Calculations on Ag$_{4}$TiSiTe$_{6}$ (Cm) with SevenNet-0 (machine-learned potential) yield a shear modulus (Hill average) of 8.14 GPa, a Young's modulus (Hill average) of 22.83 GPa, a highest zone-centre vibration of the computed cell of 323.5 cm⁻¹, an energy of mixing from Ag2TiTe3 and Ag2SiTe3 in the Cmc21 structure of -6.462 meV/atom, a Poisson's ratio (Hill average) of 0.402 and a longitudinal speed of sound in a polycrystal of 2.999 km/s.
Calculations on a (11$\bar{2}$0)-oriented surface of Ba$_{4}$CaTe$_{5}$ (R$\bar{3}$m) (film 7.2 angstroms in thickness) with HSE yield a computed smallest direct gap of 1.670 eV.
Calculations on Rh substituting for Ge (site 2 of 2) in hexagonal FeGe (P6/mmm) (1 in 18) with GGA-PBEsol yield a lattice constant a of 4.879 Å, a lattice constant c of 4.029 Å, a mean distance from the doped site to its 6 nearest neighbours of 2.540 Å and a change in volume per atom of 0.571 %.
Calculations on Cd$_{5}$S$_{4}$Se (I$\bar{4}$) with HSE yield a computed band gap of 1.97 eV.
With HSE, we obtain for a sheet of Te2As2Se a computed widest gap near the Fermi level of 1.218 eV and a computed gap between filled and empty levels of 1.218 eV.
With LDA, we obtain for AgCu$_{2}$SnSe$_{4}$ (I$\bar{4}$2m) a density of states within about 0.4 eV of the Fermi level of 0.513 states/eV per atom.
With LDA, we obtain for Cu substituting for Ni (site 3 of 3) in Mn2Fe4Pt3Ni3 (P4mm) (16.7% Cu) (remark: doubtful: differences from other cells or methods may come from unequal k-meshes, smearings or other settings) a net spin moment of the cell of 40.66 μB and a largest spin moment on one atom of 3.310 μB.
With EAM (force field), we obtain for Ag$_{5}$Cu$_{3}$ (I4mm) (remark: without LO-TO splitting) a highest zone-center phonon frequency of 212 cm⁻¹.
Calculations on Mo$_\text{Zr}^{0}$ in ZrMoSeTe$_{3}$ (P3m1) (24-atom supercell) with HSE yield a density of states within about 0.4 eV of the Fermi level of 0.252 states/eV per atom.
With r²SCAN, we obtain for RuCo$_{2}$CuAl$_{4}$ (P4/mmm) a lattice constant a of 4.110 Å and a lattice constant c of 5.777 Å.
With HSE, we obtain for MgCd$_{2}$ZnSe$_{4}$ (P3m1) a computed smallest direct gap of 1.923 eV.
With r²SCAN, we obtain for Ca$_{4}$Co$_{3}$NiO$_{4}$ (Fmmm) (remark: doubtful: it includes the strain energy of another functional's geometry) an energy of mixing from CaNiO and CaCoO in the P42/mmc structure of 14.23 meV/atom.
With HSE06+D3(BJ), we obtain for a neutral Te vacancy (6-fold site) in Te2Se (R3m) (48-atom cell) a computed widest gap near the Fermi level of 1.022 eV and a computed gap between filled and empty levels of 1.022 eV.
With r2SCAN+D3(BJ)-ATM, we obtain for a (10$\bar{1}$0)-oriented surface of Ca$_{3}$Mg$_{3}$In$_{2}$Ga (P$\bar{6}$2m) (film 20.6 angstroms in thickness) a surface energy of 1.01 J/m².
With PET-OMat-S+D3(BJ) (machine-learned potential), we obtain for an atomically thin sheet of Sc$_{2}$STe$_{2}$ (Cm) (1L nanosheet) a cleavage energy of 0.42 J/m².
With r2SCAN+D3(BJ), we obtain for In$_\text{Zn}$ in KZnSb (P$\bar{6}$m2) (1 out of 8) (remark: doubtful: the moment doesn't fit the electron count, so bands are partly filled on this k-mesh) a computed widest gap near the Fermi level of 0.430 eV and a computed gap between filled and empty levels of 0.000 eV.
With r²SCAN, we obtain for V$_\text{Zn}^{0}$ (site 4 of 5) in Hg$_{3}$Zn$_{5}$SSe$_{7}$ (Pm) (32-atom supercell) a mean outward shift of the defect site's first shell of neighbours of -0.117 Å and a largest shift of a host atom of 0.171 Å.
With r²SCAN, we obtain for Pb substituting for In (site 6 of 7) in In7GaAs6Sb2 (Pm) (1 in 14) a substitution energy of 1.18 eV.
Calculations on a neutral Te vacancy (site 1 of 2) in Sc4SbTe3 (I4/mmm) (32-atom cell, from the pure elements) with r²SCAN (remark: doubtful: it includes the strain energy of another functional's geometry) yield a formation energy of 3.58 eV.
With optPBE-vdW, we obtain for a (100)-oriented surface of TiWSi$_{4}$ (C2/m) (film 13.6 angstroms in thickness) a density of states within about 0.2 eV of the Fermi level of 0.531 states/eV per atom.
Calculations on Cd$_\text{Ga}$ (site 4 of 4) in Ga$_{7}$N$_{2}$P$_{5}$ (I$\bar{4}$m2) (7.14% Cd doping) with r²SCAN yield a computed widest gap near the Fermi level of 0.414 eV and a computed gap between filled and empty levels of 0.000 eV.
With GGA-PBEsol, we obtain for In4SiGeO2 (C2) (remark: doubtful: the average over energy may be far from the value at the Fermi level itself, and can even change the other way) a density of states within about 0.4 eV of the Fermi level of 0.144 states/eV per atom.
With GGA-PBEsol, we obtain for a slab cut parallel to the (100) plane of MgNi$_{2}$Si$_{2}$ (around 11 Å in thickness, indices relative to the ordered structure's axes, outermost Mg exchanged for Sc) a mean distance to the nearest neighbour of 2.337 Å, a height between the outermost atoms of 9.978 Å and a distance from a replaced site to the nearest atom of the rest of the film of 2.778 Å.
With r2SCAN+SOC, we obtain for a (110)-oriented surface of Nb$_{3}$Cr (Fm$\bar{3}$m) (film 4.5 angstroms in thickness) a computed band gap of 0.00 eV.
Calculations on a (100)-oriented surface of Fe$_{5}$Co$_{3}$ (I4/mmm) (film 5.9 angstroms in thickness) with HISS (remark: doubtful: it includes the strain energy of another functional's geometry) yield a surface energy of 2.22 J/m².
Calculations on V$_\text{Zn}^{0}$ (next to 2 Ni and 9 Zn) in NiZn$_{6}$ (Cmcm) (nickel-rich, 28 atoms/cell) with r²SCAN yield a formation energy of 0.82 eV.
Calculations on Ba$_{4}$Pt$_{8}$As$_{3}$P (C222) with PET-MAD-S 1.6 (machine-learned potential) yield a volume of 27.5 Å³ per atom.
Calculations on the (001) surface of Mn2Co (I41/amd) (15.6 Å film) with GGA-PBEsol (remark: not the ground state; doubtful) yield a work function of 4.58 eV.
With HSE, we obtain for the (11-20) surface of MoPd3 (R-3m) (6.9 Å film) a density of states within about 0.2 eV of the Fermi level of 0.683 states/eV per atom.
With LDA, we obtain for OsHBr$_{6}$ (C2/m) a net magnetic moment of 0.00 μB per atom.
With HISS, we obtain for the (010) surface of Al2SSe2 (Imm2) (11.3 Å film) an electron affinity of 3.61 eV.
Calculations on In$_\text{Hg}$ in Mg$_{3}$HgTe$_{4}$ (P$\bar{4}$3m) (1 out of 4) with GGA-PBEsol yield a computed widest gap near the Fermi level of 1.011 eV and a computed gap between filled and empty levels of 0.000 eV.